Task: estimate the r²SCAN-D4//rev-vdW-DF2 result for the sublimation Ti2(OiPr)6Cl2(s) → Ti2(OiPr)6Cl2(g) (P43212 molecular crystal, primitive cell of 4 formula units) (remark: the same calculation in rev-vdW-DF2 missed its lab check on differences between like compounds).
Answer: static sublimation energy (no vibrations) 119.0 kJ/mol, sublimation enthalpy at 298 K 115.9 kJ/mol and D4 dispersion part of the static sublimation energy 78.7 kJ/mol

Task: estimate the r2SCAN meta-GGA result for an O atom (bonded to 1 In, 1 Ga and 1 Zn; 3.76 Å from the defect) at interstitial H (charge +1; as a hydroxyl; nearest metals Ga at 2.5 Å, Zn at 2.7 Å, In at 2.9 Å, Ga at 3.0 Å and In at 3.0 Å) in amorphous InGaZnO4 of low density (5.24 g/cm³) (remark: not checked against measurements; a learned potential made the glass; without the cell's charged background, about 0.2 eV higher per unit of positive charge; with the core hole its sign may differ).
Answer: initial-state O 1s binding-energy shift (relative to its element's mean in the defect-free film) 0.04 eV and initial-state O 1s binding-energy shift (relative to the same atom without the defect) 0.02 eV

Task: estimate the r2SCAN meta-GGA result for the Σ13 (320)[001] symmetric tilt grain boundary in bcc Fe (remark: not checked against measurements).
Answer: work of cleaving the perfect crystal on the boundary's planes 5.11 J/m²

Q: What does HSE06 hybrid DFT give for a V$_{Ge}$ center in germanium (Ge) (N↑ − N↓ equivalent to 1 μB at q = -3 and 0 μB at q = -4)?
A: The mass-weighted displacement ΔQ between the charge states (-3/-4) is 1.98 amu^½ Å and the largest displacement of an atom between the charge states (-3/-4) is 0.09 Å.

Task: estimate the r²SCAN-D4//ωB97X-D3(BJ) result for the gas-phase dissociative ionization e⁻ + MeCH=NH → CH3CHN⁺ (rearranged) + H + 2 e⁻ (parent molecule: ethanimine).
Answer: thermochemical threshold energy at 0 K 10.21 eV

Task: estimate the r²SCAN molecular dynamics result for the recoil ejection of NH2 from the surface of rearranged form of α-cristobalite SiO2(101) with NH2 (outward momentum normal to the surface imparted to the entire NH$_2$ moiety, attached via 1 N–Si bond with its N lying 0.89 Å beneath the topmost atom, 1.63 nm² simulation cell, 0 K) (remark: not checked against measurements; the threshold for a recoil of one of its atoms alone could be quite different).
Answer: threshold recoil energy 6.25 eV and ratio of the threshold recoil energy to the frozen-atom removal energy 1.20

Task: estimate the rev-vdW-DF2 result for CH$_3$C(CH$_2$)NCH adsorbed on the Si-terminated CoSi$_2$(111) surface.
Answer: shortest bond from adsorbate C to surface Si 1.91 Å, shortest bond from adsorbate C to surface Co 2.20 Å, longest C-N bond length within the adsorbate 1.35 Å and C-C bond length within the adsorbate 1.50 Å

Q: What does r²SCAN+rVV10 give for an MFM capacitor at 0 V (ferroelectric: Pca21 ZrO$_2$ (111), both electrodes: W (111)) (6 cation planes thick, bcc W strained to fit the film, abrupt single-domain model, polarization counted from cubic fluorite, planes counted from the interface that the polarization points away from) (remark: not checked against measurements; the electrode is strained by up to 7.2%)?
A: The mean cation Bader charge in cation plane 1 is 2.53 e, the mean cation Bader charge in cation plane 2 is 2.68 e, the mean cation Bader charge in cation plane 3 is 2.68 e, the mean cation Bader charge in cation plane 4 is 2.68 e, the mean cation Bader charge in cation plane 5 is 2.68 e and the mean cation Bader charge in cation plane 6 is 2.47 e.

Q: What does HSE06 hybrid DFT give for a Si dangling bond (backed by three Si, a centre of the Pb family) near the interface of interface model 2 of SiO$_2$ on Si(001) (d$_{int}$ = 1.1 Å (in Si, from interface #1)) (remark: one site in one model; this method failed its lab check)?
A: The vertical level above valence band of Si (charge 0 to -1) is 1.23 eV, the relaxation energy after the vertical transition (charge 0 to -1) is 0.24 eV, the vertical level above valence band of Si (charge -1 to 0) is 0.65 eV, the relaxation energy after the vertical transition (charge -1 to 0) is 0.34 eV and the mass-weighted displacement ΔQ between the charge states (0/-1) is 2.6 amu^½ Å.

Q: What does transition-state theory on r²SCAN+rVV10 give for the reaction Si-O + HBr → Si-Br + H-O of one molecule with one Si-O bond in porous organosilica glass (SiCOH) with Me/Si = 2/3 (simulation cell: Si$_{27}$C$_{18}$O$_{45}$H$_{54}$) (for one representative 1.62 Å Si–O bond, attacked Si coordinated by 4 O, leaving O by 2 Si, Si–O–Si angle 141°) (remark: not checked against measurements; the glass is a bond-switching model; may be several orders of magnitude too high; rough, as the saddle's unstable mode wasn't resolved; no tunnelling or back reaction)?
A: The log10 of the rate constant in s⁻¹ (once the molecule is beside the bond, 25 °C) is -15.1 and the log10 of the rate per bond in s⁻¹ (in equilibrium with the gas at 1 bar, 25 °C) is -17.1.

Q: What does harmonic transition-state theory on r²SCAN+rVV10//rev-vdW-DF2 give for the reaction CO* → C* + O* on Ir(211) (remark: the same calculation in rev-vdW-DF2 missed its lab check on barriers)?
A: The log10 of the forward rate constant in s⁻¹ (200 °C) is -10.2, the log10 of the forward rate constant in s⁻¹ (300 °C) is -6.4, the log10 of the forward rate constant in s⁻¹ (400 °C) is -3.7, the log10 of the backward rate constant in s⁻¹ (300 °C, per site at unit coverages) is 0.7 and the log10 of the reaction probability per collision from the gas (300 °C) is 0.0.

Q: What does HSE06 (partly with r²SCAN force constants) + T-matrix and Boltzmann transport give for a Cl$_{N}$ center in c-boron nitride (defect charge +2, concentration 1e20 cm⁻³, carrier-phonon scattering not included) (remark: the same calculation in r2SCAN missed its lab check on dopants that give free carriers; the defect's scattering is probably a little low; from a small supercell, whose images affect the defect strongly)?
A: The mean phonon-defect scattering rate from the force-constant change alone (3 THz) is 0.037 ns⁻¹, the mean phonon-defect scattering rate from the force-constant change alone (4 THz) is 0.12 ns⁻¹, the mean phonon-defect scattering rate from the force-constant change alone (6 THz) is 0.69 ns⁻¹, the mean phonon-defect scattering rate from the force-constant change alone (8 THz) is 2.5 ns⁻¹, the mean phonon-defect scattering rate from the force-constant change alone (12 THz) is 17 ns⁻¹ and the mean phonon-defect scattering rate from the force-constant change alone (16 THz) is 73 ns⁻¹.

Q: What does DFT (PBEsol) give for KSn$_2$ [P6$_3$/mmc, #194] (r²SCAN geometry)?
A: The product ρλ of resistivity and mean free path (constant mean free path, along a) is 16.6 ×10⁻¹⁶ Ω m², the product ρλ of resistivity and mean free path (constant mean free path, along c) is 18.7 ×10⁻¹⁶ Ω m² and the product ρλ of resistivity and mean free path (constant mean free path, from the conductivity's mean over directions) is 17.2 ×10⁻¹⁶ Ω m².

Q: What does HSE06 (partly with r²SCAN force constants) + 3- and 4-phonon and isotope scattering give for β-Si3N4 [P63/m] (remark: not checked against measurements; this method makes the pure crystal's conductivity far too high)?
A: The mean phonon scattering rate at 300 K (2 THz) is 6.1 ns⁻¹, the mean phonon scattering rate at 300 K (3 THz) is 13 ns⁻¹, the mean phonon scattering rate at 300 K (4 THz) is 17 ns⁻¹, the mean phonon scattering rate at 300 K (6 THz) is 38 ns⁻¹, the mean phonon scattering rate at 300 K (8 THz) is 53 ns⁻¹ and the mean phonon scattering rate at 300 K (12 THz) is 86 ns⁻¹.

Task: estimate the r²SCAN+rVV10 result for an M-phase (P21/c) HfO$_2$ (001) film with 12 layers of metal ions and vacuum on both sides (without adsorbed species) (remark: not checked against measurements).
Answer: mean bond length of O bound to 2 cations (at the surface) 2.03 Å, mean Bader charge of O bound to 2 cations (at the surface) -1.27 e, mean bond length of O bound to 3 cations (at the surface) 2.04 Å, mean Bader charge of O bound to 3 cations (at the surface) -1.27 e, mean bond length of O bound to 4 cations (at the surface) 2.23 Å and mean Bader charge of O bound to 4 cations (at the surface) -1.37 e

Task: estimate the LAK on r²SCAN geometries result for an O atom (of a hydroxyl; neighbours In at 2.22 Å (which has 4 O), In at 2.28 Å (5 O), In at 2.47 Å (6 O); H at 0.980 Å; 0.98 Å from the defect) at an O vacancy holding two H (charge +2; as one H on metal and a hydroxyl; the missing O was bonded to 4 In; nearest metals In at 2.0 Å, In at 2.1 Å, In at 2.7 Å, In at 2.8 Å and In at 3.8 Å) in amorphous form of In$_2$O$_3$ (remark: such values missed their lab check; a learned potential made the glass).
Answer: quadrupole coupling C_Q of ¹⁷O -5.49 MHz and field-gradient asymmetry η 0.68

Task: estimate the ωB97M-V//r²SCAN+rVV10 result for atomic Cl adsorbed on hydroxylated monoclinic ZrO2(-111), with 4.5 bridging OH per nm² (coverage 0.75 per nm²) (remark: not checked against measurements).
Answer: adsorption energy (negative if bound) -1.22 eV and adsorption energy (against half a free Cl2 molecule) 0.03 eV

Q: What does ωB97M-V//ωB97X-D3(BJ) give for gas-phase fragmentation of the TiCl$_4$⁻ anion to Cl⁻ and neutral TiCl$_3$ (remark: not checked against measurements; unsure, as CCSD(T) disagrees)?
A: The dissociation energy at 0 K is 3.13 eV.

Q: What does r²SCAN-D4//ωB97X-D3(BJ) give for the gas-phase ion-pair formation e⁻ + GaBr3(py) → GaBr3⁻ + pyridine⁺ + e⁻ (py: pyridine) (remark: not checked against measurements)?
A: The thermochemical threshold energy at 0 K is 8.11 eV.

Task: estimate the rev-vdW-DF2 result for S in place of one Ni atom 0.5 Å below the Ni/Si-terminated NiSi(111) surface (axes b < a < c, S relaxes off the site) (remark: this method missed its lab check on pure metals; metastable, as the impurity lies lower away from the site).
Answer: substitution energy (S taken from gaseous H2S minus H2, Ni returned to ferromagnetic solid Ni) -0.01 eV and segregation energy (from the like site 4.0 Å deep, negative if this site is favored) -2.81 eV

Q: What does HSE06 ΔSCF on r²SCAN+rVV10 geometries give for an F atom (bonded to W; one of 3 alike) of intact adsorbed WF6 on amorphous Al$_2$O$_3$ with 7.2 F atoms/nm² (coverage 0.90 × 10¹⁴ cm⁻²) (remark: its lab check passed, but had no case like this; one small patch, and a learned potential made the glass; the surface is metastable, as it has a lower form; a bond of the surface opens; less sure, as electrons probably drifted into a level that the hole pulls down)?
A: The core-level F 1s binding energy (from the vacuum level of the adsorbate-free surface, calibrated to one measured line) is 692.48 eV.

Task: estimate the CCSD(T)//ωB97X-D3(BJ) result for H⁻ formation from gaseous GaH$_3$ by electron-induced ion-pair dissociation, leaving GaH$_2$⁺ (remark: not checked against measurements).
Answer: thermochemical threshold energy at 0 K 9.72 eV

Task: estimate the HSE06 hybrid DFT result for amorphous indium gallium zinc oxide (In:Ga:Zn = 1:4:1 in atomic ratio) with interstitial oxygen (site where the 0 charge state forms a peroxide anion, each O coordinated to two Ga, at 1.95 and 2.09 Å for one O and 1.92 and 1.96 Å for the other) (remark: a learned potential made the glass; not checked against measurements, and a related check on crystals missed; a single hole may be bound too weakly; one site in one model).
Answer: transition level below conduction band (0/-1) 1.34 eV, transition level below conduction band (-1/-2) 1.67 eV, transition level above valence band (0/-1) 1.42 eV and transition level above valence band (-1/-2) 1.10 eV

Q: What does HSE06+rVV10 on r²SCAN+rVV10 geometries give for one Ta atom on free-standing monolayer 1H-WS2 with one W vacancy (remark: the same calculation in r2SCAN+rVV10 missed its lab check)?
A: The binding energy (at its deepest site, against the free atom, positive if bound) is 16.43 eV and the energy relative to an adatom on the pristine sheet (at its deepest site) is -14.26 eV.

Q: What does binary-encounter-Bethe (BEB) theory on Hartree-Fock orbitals with an ωB97M-V threshold give for gaseous ZrCl4(NH3) (name: amminetetrachlorozirconium) (remark: not checked against measurements; Hartree-Fock's electronic state may differ from DFT's)?
A: The electron-impact ionization rate coefficient (Maxwellian electrons, kT = 2 eV) is 2.8e-16 m³/s, the electron-impact ionization rate coefficient (Maxwellian electrons, kT = 3 eV) is 3e-15 m³/s, the electron-impact ionization rate coefficient (Maxwellian electrons, kT = 5 eV) is 2.3e-14 m³/s and the electron-impact ionization rate coefficient (Maxwellian electrons, kT = 10 eV) is 1.3e-13 m³/s.

Task: estimate the LC-ωPBE-D3(BJ)/SMD//B3LYP-D4 result for the aqueous cleavage of the Si-O bond of Si(OH)2F-OSi(OH)3 (a cluster model of SiO2) by acid hydrolysis with H3O⁺ (3 further explicit waters, etchant at 1 mol/L, an alternative to the lowest path found, associative path) (remark: this method missed its lab check; probably too high, as the hydronium must stay beside the bond).
Answer: Gibbs energy barrier at 25 °C (largest rise from the reactants or any minimum reached first) 79.3 kJ/mol

Task: estimate the r2SCAN meta-GGA result for a near-interfacial (V_O + H) defect in the a-Al$_2$O$_3$/bixbyite In$_2$O$_3$(001) heterostructure (at a depth of 4.7 Å from interface 1 in bixbyite In$_2$O$_3$) (remark: one site in one model; the passivant doesn't stay bonded at the defect; not checked against measurements).
Answer: binding energy (positive if bound) relative to a free H atom (charge +2 before and after) 1.85 eV

Task: estimate the harmonic transition-state theory on optB88-vdW//rev-vdW-DF2 result for the reaction Ti(CH3)Cl3* + H* → TiCl3* + CH4* on Si-terminated C49-TiSi2(021) (axes a < c < b) (remark: the same calculation in rev-vdW-DF2 missed its lab check on barriers; the surface itself rearranges; DFT didn't follow the whole path).
Answer: log10 of the backward rate constant in s⁻¹ (300 °C, per site at unit coverages) -4.5

Q: What does r²SCAN + spin-orbit coupling give for MoAl$_4$ [Cm, #8] (at the r2SCAN equilibrium geometry, lattice constants ordered c < a < b)?
A: The mean Fermi velocity is 3.05 ×10⁵ m/s.

Task: estimate the rev-vdW-DF2 result for Zn in place of one Si atom 0.6 Å below the Si-terminated hexagonal MoSi2(10-11) surface (remark: this method missed its lab check on pure metals).
Answer: substitution energy (Zn taken from solid Zn, Si returned to solid Si) 0.40 eV and segregation energy (from the like site 4.5 Å deep, negative if this site is favored) -0.48 eV

Q: What does ωB97M-V//ωB97X-D3(BJ) give for gas-phase C$_2$H$_4$ elimination from Rh(C$_2$H$_4$)⁺ leaving bare Rh⁺ (remark: not checked against measurements; an atom's spin-orbit lowering may be too small)?
A: The dissociation energy at 0 K is 1.91 eV.

Q: What does B2GP-PLYP-D3(BJ)//ωB97X-D3(BJ) give for dissociative electron capture by gaseous SeBr(NH$_2$) to give Se(NH$_2$)⁻ and atomic bromine (remark: not checked against measurements)?
A: The thermochemical threshold energy at 0 K is 0.74 eV.